According to r2SCAN with HSE06 band edges, K vacancy in KNa2O(OH) (space group I4mm) (remark: further charges may be stable) has a ZPL (e⁻ capture at q = 0) of 2.56 eV, a reorganization energy for electron capture by the q = 0 defect of 0.88 eV, a mean phonon energy Eph for capture of an electron by the 0 charge state of 77 meV, a lower bound on the electron–phonon coupling strength (Huang–Rhys S) for electron capture at defect charge 0 of 11.5, a configuration-coordinate crossing-point barrier for electron capture by the 0 charge state of 0.80 eV and an emission peak energy for radiative electron capture in charge state 0 of 1.68 eV.
According to r2SCAN, the (Ta_Hf–Si_Hf) defect complex in HfZrO₄ (hafnium zirconate) (space group Pc, #7) (atomically ordered alloy) (remark: some electrons of Si_Hf–Ta_Hf(-2) may be the host's own) has an ε(-/2-) − Ev of 4.36 eV.
According to r2SCAN, the (0 1 0) face of KLi₂BO₃ (space group Pnma, #62) (outermost layer Li, subsurface O) has an outward relaxation of surface Li atoms relative to the slab center of -0.26 Å.
According to r2SCAN, the (0 1 0) face of Cu₂C₅NH₄SCl (space group Pc, #7) (outermost layer Cl, subsurface Cu and Cu) has a surface energy of 0.23 J/m².
According to r2SCAN with HSE06 band edges, the Luᵢ defect in fergusonite lutetium orthoniobate (space group C2/c, #15) has an ε(3+/2+) − Ev of 3.42 eV, an Ec − ε(3+/2+) of 1.80 eV, an ε(2+/+) − Ev of 3.81 eV, an Ec − ε(2+/+) of 1.42 eV, an ε(+/0) − Ev of 3.83 eV and a donor ionization energy (+/0) of 1.40 eV.
According to HSE06, vacancy-assisted diffusion of substitutional Sc on Zn sites in ZnTe (zinc telluride) (1- charge state) has a barrier to long-range migration in three dimensions of 1.35 eV and an energy at the top of the highest solute-atom jump of 0.86 eV.
According to HSE06, W on Hf's site next to Zr on Hf's site in monoclinic HfO2 (space group P21/c) (remark: some electrons of W_Hf–Zr_Hf(-3) may be the host's own; some electrons of W_Hf(-3) may be the host's own) has an Eb (EF at the CBM, positive if bound) of 0.07 eV.
At the DD-RSH-CAM level, Li on Zn's site in Cd2ZnSe3 (space group Imm2) (remark: further charges may be stable) shows an ε(+/-) − Ev of 0.29 eV and an Ec − ε(+/-) of 1.94 eV.
According to HSE06, Zr on Y's site in RbYS2 (space group R-3m) (remark: further charges may be stable) has an ε(+/0) − Ev of 2.73 eV and a donor ionization energy (+/0) of 0.53 eV.
At the HSE06 level, the (10-14) face of rhombohedral lanthanum cobalt manganese oxide (outermost layer O, subsurface O and La₂CoMnO₂, from the bulk band edges) shows an E_vac − E_VBM of 6.17 eV.
At the r2SCAN level, the (1 0 0) face of Zn₃P₂S₈ (space group P-4n2, #118) (outermost layer a half layer of P₂S₄, subsurface 2 S, from the bulk band edges) shows an E_vac − E_VBM of 6.51 eV.
At the r2SCAN+rVV10 level, HfNI (hafnium nitride iodide) (space group R-3m, #166) shows a single-layer electron affinity of 4.06 eV, a layer height h from lowest to highest nucleus of 6.92 Å, a layer strain upon isolation from the bulk of 0.0 %, an interlayer d-spacing of the bulk of 10.49 Å and a minimum interlayer atom–atom distance of 4.16 Å.